{"formula": "PbIn₂O₄", "sg": "Fd3̄m", "xc": "DFT (PBEsol)", "shear modulus (Hill average) [GPa]": 25.26, "Young's modulus (Hill average) [GPa]": 71.07, "elastic constant C11 [GPa]": 158.1, "elastic constant C12 [GPa]": 112.0, "elastic constant C44 [GPa]": 26.84}